Computed values

clean copper (100) surface, ordered monolayer of the thiol C12H10S (R-SH → RS* + ½ H2, R = biphenyl-4-yl), 4.51 molecules/nm², 2 per cell by optB88-vdW on rev-vdW-DF2 geometries (remark: not checked against measurements; without the metal adatoms that real thiolates bind) => average reaction energy per adsorbate (uncoated surface and gas as reference, negative = favourable) -2.35 eV
clean TiN(100) surface, ordered monolayer of the carboxylic acid C11H5F17O2 (R-COOH → RCOO* + ½ H2, R = 1H,1H,2H,2H-perfluorodecyl), 3.2 molecules/nm², 2 per cell by r2SCAN+rVV10 on rev-vdW-DF2 geometries (remark: not checked against measurements) => average reaction energy per adsorbate (uncoated surface and gas as reference, negative = favourable) -3.28 eV, work function Φ of the uncoated substrate 2.79 eV
hydroxyl-covered (0001) plane of α-phase Al2O3 with 15.3 × 10¹⁴ bridging OH groups per cm², ordered monolayer of the aminosilane C14H16F17NSi (O-H* + R-SiMe2(NMe2) → O-SiMe2R* + HNMe2, R = 1H,1H,2H,2H-perfluorodecyl), 2.04 molecules/nm², 2 per cell by optB88-vdW on rev-vdW-DF2 geometries (remark: not checked against measurements) => average reaction energy per adsorbate (uncoated surface and gas as reference, negative = favourable) -1.51 eV
bare Au(111), ordered monolayer of the thiol C11H24S (R-SH → RS* + ½ H2, R = undecyl), 4.58 molecules per nm², 1 per cell by r2SCAN+rVV10 on rev-vdW-DF2 geometries (remark: not checked against measurements; without the metal adatoms that real thiolates bind; without the herringbone reconstruction) => average reaction energy per adsorbate (uncoated surface and gas as reference, negative = favourable) -1.51 eV
clean Cu2O(111) surface, ordered monolayer of the phosphonic acid C11H25O3P (R-PO(OH)2 → RPO3H* + H*, R = undecyl, H* on a surface anion), 4.84 molecules/nm², 3 per cell by r2SCAN+rVV10 on rev-vdW-DF2 geometries (remark: not checked against measurements; a non-stoichiometric surface may be more stable; not every molecule is bonded to the surface; protons moved, so the layer isn't quite the equation's product; includes a rearrangement of the surface) => average reaction energy per adsorbate (uncoated surface and gas as reference, negative = favourable) -2.94 eV
clean cobalt (0001) surface, ordered monolayer of the thiol C2H6S (R-SH → RS* + ½ H2, R = ethyl), 5.44 molecules/nm², 2 per cell by r2SCAN+rVV10 on rev-vdW-DF2 geometries (remark: not checked against measurements) => average reaction energy per adsorbate (uncoated surface and gas as reference, negative = favourable) -1.77 eV, work function Φ of the uncoated substrate 5.11 eV
bare Ru(0001), ordered monolayer of the thiol C7H8S (R-SH → RS* + ½ H2, R = benzyl), 3.97 molecules per nm², 2 per cell by optB88-vdW on rev-vdW-DF2 geometries (remark: not checked against measurements) => average reaction energy per adsorbate (uncoated surface and gas as reference, negative = favourable) -2.60 eV
bare anatase TiO2(101), ordered monolayer of the sulfonic acid C6H6O3S (R-SO3H → RSO3* + H*, R = phenyl, H* on a surface anion), 2.58 molecules per nm², 1 per cell by r2SCAN+rVV10 on rev-vdW-DF2 geometries (remark: not checked against measurements) => average reaction energy per adsorbate (uncoated surface and gas as reference, negative = favourable) -2.25 eV
bare monoclinic HfO2(-111) substrate, ordered monolayer of the amine C8H19N (R-NH2 → RNH2*, R = octyl), 4.58 molecules/nm², 2 per cell by r2SCAN+rVV10 on rev-vdW-DF2 geometries (remark: not checked against measurements) => average reaction energy per adsorbate (uncoated surface and gas as reference, negative = favourable) -1.74 eV
bare W(110), ordered monolayer of the thiol C11H22S (R-SH → RS* + ½ H2, R = undec-10-enyl), 3.54 molecules per nm², 1 per cell by r2SCAN+rVV10 on rev-vdW-DF2 geometries (remark: not checked against measurements) => average reaction energy per adsorbate (uncoated surface and gas as reference, negative = favourable) -3.47 eV, work function Φ of the uncoated substrate 5.01 eV
hydroxylated α-quartz SiO2(0001) (9.7 geminal silanols/nm²), ordered monolayer of the aminosilane C16H21NSi (O-H* + R-SiMe2(NMe2) → O-SiMe2R* + HNMe2, R = biphenyl-4-yl), 2.44 molecules/nm², 2 per cell by optB88-vdW on rev-vdW-DF2 geometries (remark: not checked against measurements; includes a rearrangement of the surface) => average reaction energy per adsorbate (uncoated surface and gas as reference, negative = favourable) -1.36 eV
bare monoclinic WO3(001) substrate, ordered monolayer of the amine C18H39N (R-NH2 → RNH2*, R = octadecyl), 3.69 molecules/nm², 2 per cell by BEEF-vdW on rev-vdW-DF2 geometries (remark: not checked against measurements) => average reaction energy per adsorbate (uncoated surface and gas as reference, negative = favourable) -2.21 eV